Calculated properties

Calculations on Co at a substitutional site in Si (elemental silicon) (charge 0, spin 1/2, about C3v symmetry, nucleus: Si with 1 Co at 2.31 Å and 3 Si at 2.35 Å, 2.31 Å from the atom with the most spin) with r2SCAN on HSE06 geometries (remark: not fully relaxed; may be spin-contaminated) yield a net spin within the atom's Voronoi cell of 0.118 electrons.